| formula | space group | system | functional | computed band gap [eV] | experiment |
|---|---|---|---|---|---|
| Pt | P6₃/mmc | (0001)-oriented surface, film thickness 11.5 Å | HSE06 | 0.00 | bulk Pt (Fm-3m): band gap 0 eV (a metal, no gap) |
| SnAt₂ | P6₃mc | - | HSE06 | 1.55 | - |
| Pt₈Sb | I4/mmm | (100)-oriented surface, film thickness 8.4 Å | PBEsol | 0.00 | - |
| SrMgPd4Sn2 | R-3m | (11-20) surface, 4.5 Å film | r2SCAN | 0.00 | - |
| AuV₆ | R3̄ | (101̄0)-oriented surface, film thickness 6.4 Å | HSE06 | 0.00 | - |
| Al₂In₂PAs₃ | P4̄m2 | - | HSE06 | 1.67 | - |
| CuAu₂ | P6̄2m | - | HSE06 | 0.00 | - |
| Si₂GeO₆ | Ima2 | - | PBEsol | 4.39 | - |
| Fe7InN2 | Fm-3m | - | LAK | 0.00 | - |
| MoNa₄N₂S₂ | P1̄ | - | PBEsol+DMFT | 2.61 | - |
| Cr₂CuCoO₈ | C2/m | - | HSE06 | 1.06 | - |
| TiMoReS6 | Cm | sheet, 2 layers | HSE06+D3(BJ) | 0.00 | - |
| Ru₆TiSi₅ | Cmmm | (010)-oriented surface, film thickness 12.4 Å | HSE06 | 0.00 | - |
| GaIn₃Pd₈Sr₄ | Fmm2 | - | PBEsol | 0.00 | - |
| GaNi₂Y | - | (112̄0)-oriented film, thickness: approx. 12 Å, indexing: ordered cell, substitution: Sn for outermost Ga | r2SCAN | 0.00 | - |
| In₂Ca₂LiNaF₁₂ | P3 | - | LDA | 4.22 | - |